[DFT (r2SCAN)] tetragonal La2RhPt3Sb4 (space group P-4m2): La quadrupolar asymmetry parameter η_Q = 0.40
[DFT (r2SCAN)] orthorhombic PdPt (space group Pmmn): Pd quadrupolar asymmetry parameter η_Q = 0.04, electric field gradient V_zz at Pt = 1.09 ×10²¹ V/m², Pt quadrupolar asymmetry parameter η_Q = 0.06